compound & case & method & remark & result \\
\hline
dissociation of adsorbed (CH₃)₂NNH₂ to adsorbed CH₃N(CH₂)NH₂ and H on Mo(110) with 2.3 preadsorbed acetylacetonate ligands per nm² & 1.75 nm² cell, acac: acetylacetonate & rev-vdW-DF2 & this method missed its lab check on clean surfaces' barriers; the layer has a lower arrangement that the search missed; any barrier to entering the layer is left out & transition-state energy referenced to the vapour-phase reactant -0.72 eV \\
free-standing rock-salt (Fm-3m) GaN(110) slab with 7 cation layers & adsorbate-free & r²SCAN+rVV10 & not checked against measurements; unsure, as the film's gap is nearly or fully closed in r2SCAN+rVV10; it may have no barrier to the lower form; only metastable & E − E$_{min}$ (E$_{min}$: lowest energy found for this film) 386 meV per cation \\
extra O atom at an interstitial site near the amorphous HfO$_{2}$/amorphous In$_{2}$O$_{3}$ interface & on the amorphous HfO$_{2}$ side of interface 1 at 2.5 Å, 2 Hf + 1 O neighbours in the +2 state and 3 Hf in the -2 state, Fermi level at the valence-band maximum of amorphous In$_{2}$O$_{3}$, isolated O$_{2}$ molecules as reservoir & r2SCAN & one site in one model; not checked against measurements & formation energy of the +1 charge state 0.60 eV; formation energy of the 0 charge state 0.71 eV \\
S-for-Sc substitution at the Al$_{3}$Sc(111)‖w-AlN(000$\bar{1}$) (N-terminated) coincidence interface & Γ = 1/1.16 atoms/nm², 4:13 interface supercell, twisted by 13.9°, AlN lattice strained 3.2% and 3.2% & PBEsol & the same calculation in r2SCAN missed its lab check; an idealized interface, with no sites tried inside the AlN; the conductor would break within itself first; the fracture surfaces are metastable & Rice-Wang ΔW$_{sep}$ per solute, solute retained on the cleaved Al$_{3}$Sc surface (< 0 embrittling) -1.13 eV \\